We ran r²SCAN on GaAl₂N₂P (Cm) (ε_biax = +2.4% in the (100) plane, all other strains zero) and found that its E_strain is 16.05 meV per atom and its average in-plane normal stress (+ tensile, − compressive) is 7.681 GPa.

We ran r²SCAN on YScInN₃ (P3m1) ((0001)-plane biaxial strain: -1%) and found that its E_strain is 3.603 meV per atom and its average in-plane normal stress (+ tensile, − compressive) is -4.388 GPa.

We ran SevenNet-0 (machine-learned potential) on Mg₃Zn₂S₃Se₂ (R3m) (uniaxial [1-100] strain of -2.25%) and found that its E_strain is 2.271 meV per atom and its axial stress under uniaxial loading (tensile positive) is -1.357 GPa.

When Cd₃Hg₂S₄Te (Imm2) (ε_biax = +3% in the (100) plane, all other strains zero) is calculated with Stillinger-Weber (force field), the E_strain is 19.61 meV per atom and the average in-plane normal stress (+ tensile, − compressive) is 3.742 GPa.

When In2Al2N3Sb (Pm) (-1.5% biaxial strain in the (100) plane) is calculated with PBEsol (remark: doubtful), the E_strain is 4.349 meV per atom.

We ran r²SCAN on CsRbAu₂Te₂Se₄ (C2) (uniaxial [100] strain of -0.5%) and found that its E_strain is 0.064 meV per atom and its axial stress under uniaxial loading (tensile positive) is -0.118 GPa.

We ran r²SCAN on Sc₂AlN₃ (I4/mmm) ((001)-plane biaxial strain: +2%) and found that its E_strain is 9.911 meV per atom and its average in-plane normal stress (+ tensile, − compressive) is 7.449 GPa.

When FeB-type TiSi (Pnma) (+0.5% biaxial strain in the (001) plane) is calculated with MACE-MPA-0 (machine-learned potential), the E_strain is 0.706 meV per atom and the average in-plane normal stress (+ tensile, − compressive) is 1.515 GPa.

We ran PET-OMAD-S (machine-learned potential) on In3AlAs4 (P3m1) (+1.5% biaxial strain in the (0001) plane) and found that its E_strain is 4.256 meV per atom and its average in-plane normal stress (+ tensile, − compressive) is 1.664 GPa.

When rhombohedral dibismuth triselenide (uniaxial [11-20] strain of +1.2%) is calculated with optB88-vdW, the E_strain is 0.730 meV per atom and the axial stress under uniaxial loading (tensile positive) is 0.683 GPa.

When AlIn₃N₂PAs (P1) (uniaxial [001] strain of -2%) is calculated with PET-MAD-S 1.6 (machine-learned potential), the E_strain is 2.896 meV per atom and the axial stress under uniaxial loading (tensile positive) is -2.449 GPa.

We ran PET-MAD-S 1.6 (machine-learned potential) on aluminium nitride (F-43m) (uniaxial [001] strain of +1.5%) and found that its E_strain is 1.595 meV per atom and its axial stress under uniaxial loading (tensile positive) is 3.229 GPa.

When Al₂BP₂As (I-4m2) ((001)-plane biaxial strain: -0.8%) is calculated with r²SCAN, the E_strain is 1.299 meV per atom and the average in-plane normal stress (+ tensile, − compressive) is -1.425 GPa.

When Ge₂Si (Imm2) (uniaxial [001] strain of -4.5%) is calculated with r²SCAN, the E_strain is 15.84 meV per atom and the axial stress under uniaxial loading (tensile positive) is -4.913 GPa.

When Ga₂NAs (P3m1) (ε_biax = +1.5% in the (11-20) plane, all other strains zero) is calculated with LDA, the E_strain is 5.435 meV per atom and the average in-plane normal stress (+ tensile, − compressive) is 3.639 GPa.

We ran vdW-DF2 on SnBi₄S₇ (P-3m1) (uniaxial [11-20] strain of +1.2%) and found that its E_strain is 0.788 meV per atom and its axial stress under uniaxial loading (tensile positive) is 0.744 GPa.